{"formula": "Cu6Be17Ga", "sg": "R3m, rhombohedral", "xc": "DFT (r2SCAN)", "calculated density [g/cm3]": 4.69, "energy above the lowest-energy combination of other phases [meV atom⁻¹]": 18, "cohesion energy [eV atom⁻¹]": 3.88, "density of states at the Fermi energy [per eV per atom]": 0.10}
{"formula": "Zr3Si4Se", "sg": "I-4m2", "xc": "DFT (r2SCAN)", "Wulff-shape surface energy Σγ_hkl A_hkl/ΣA_hkl [J/m^2]": 0.59, "percentage area of the main crystallographic form in the equilibrium habit [%]": 74, "equilibrium crystal shape (ECS) flatness": 5.76, "particle elongation (Gibbs–Wulff construction)": 1, "particle sphericity from the Wulff construction": 0.59, "formation energy E_f of 5 nm NPs [eV atom⁻¹]": -0.801}